With r2SCAN+rVV10, we obtain for WOI3 (space group Immm) a net spin moment of 0.0 μ_B/atom. Calculations on K3TlF4 (space group I4/mmm) with HSE06 yield a net spin moment of 0.0 μ_B/atom. Calculations on Li2UMo2O10 (space group P-1) with r2SCAN yield a net spin moment of 0.0 μ_B/atom. Calculations on Zn3SeS2 (space group Imm2) with HSE06 yield a net spin moment of 0.0 μ_B/atom. With HSE06, we obtain for LiScO2 (space group I4_1/amd) a net spin moment of 0.0 μ_B/atom. Calculations on Cu3GaTe2I2 (space group P-4m2) with HSE06 yield a net spin moment of 0.0 μ_B/atom. With optB86b-vdW, we obtain for Ti2PTe2 (space group R-3m) a net spin moment of 0.0 μ_B/atom. With PBE, we obtain for TcRuSi2 (space group Fm-3m) a net spin moment of 0.0 μ_B/atom. With r2SCAN, we obtain for Ra2LaTaO6 (space group R-3m) a net spin moment of 0.0 μ_B/atom. With r2SCAN, we obtain for KBaSb (space group F-43m) a net spin moment of 0.0 μ_B/atom. With r2SCAN+rVV10, we obtain for BaY2Si2O7F2 (space group P-1) a net spin moment of 0.0 μ_B/atom. Calculations on K3SbSeS3 (space group R3c) with r2SCAN+rVV10 yield a net spin moment of 0.0 μ_B/atom. Calculations on Li2BeSiS4 (space group I-4) with HSE06 yield a net spin moment of 0.0 μ_B/atom. Calculations on LiWN2H3 (space group P-6m2) with vdW-DF3-opt2 yield a net spin moment of 0.0 μ_B/atom. Calculations on Be2(BO3)F (space group R32) with r2SCAN yield a net spin moment of 0.0 μ_B/atom. Calculations on VO2(OH) (space group C2) with r2SCAN+rVV10 yield a net spin moment of 0.0 μ_B/atom. With r2SCAN+D4, we obtain for Hg(SCN)Cl (space group Pnma) a net spin moment of 0.0 μ_B/atom. With r2SCAN+rVV10, we obtain for K4Po3 (space group P6_3mc) a net spin moment of 0.0 μ_B/atom. With optB86b-vdW, we obtain for Na2Ca2N (space group P-3m1) a net spin moment of 0.0 μ_B/atom. Calculations on ThIn (space group Pbcm) with r2SCAN yield a net spin moment of 0.0 μ_B/atom. Calculations on Cs2HgS2 (space group Pbam) with r2SCAN+rVV10 yield a net spin moment of 0.0 μ_B/atom. With r2SCAN+rVV10, we obtain for K2SiAs2 (space group Ibam) a net spin moment of 0.0 μ_B/atom. Calculations on CsBrF (space group Pmma) with r2SCAN yield a net spin moment of 0.0 μ_B/atom. Calculations on YThRu4 (space group F-43m) with r2SCAN yield a net spin moment of 0.0 μ_B/atom. Calculations on Nd3NbO7 (space group Cmc2_1) with r2SCAN (remark: 4f moments left out) yield a net spin moment of 0.0 μ_B/atom. Calculations on ScZrCoPt (space group F-43m) with r2SCAN yield a net spin moment of 0.0 μ_B/atom. Calculations on NiCrO4 (space group Cmmm) with r2SCAN (remark: the magnetic order is undecided) yield a net spin moment of 0.3 μ_B/atom. With HSE06, we obtain for NaAgSe (space group P4/nmm) a net spin moment of 0.0 μ_B/atom. Calculations on Li2BeO2 (space group Pbcn) with r2SCAN yield a net spin moment of 0.0 μ_B/atom. Calculations on Ca3Pd (space group Pnma) with r2SCAN yield a net spin moment of 0.0 μ_B/atom. With r2SCAN+U, we obtain for CaFeO3 (space group R-3c) a net spin moment of 0.8 μ_B/atom. Calculations on Ag2MgHfS4 (space group P2/m) with r2SCAN+rVV10 yield a net spin moment of 0.0 μ_B/atom.